Calculated properties

Within r2SCAN ΔSCF on r2SCAN+rVV10 geometries, a C atom (in C5H2F6O2; bonded to 3 F and C; one of 2 alike) of reacted hexafluoroacetylacetone (enol) (turned into C6H5F6O2 (with CH3 from the slab, on Si)) on α-cristobalite SiO2(101) with 2.4 OSiMe3 and 2.4 OH per nm² (coverage 0.61 per nm²) (remark: its lab check passed, but had no case like this; one of several forms of this termination; other products may be lower) is found to have a core-level C 1s binding energy (from the vacuum level of the adsorbate-free surface, calibrated to one measured line) of 297.24 eV.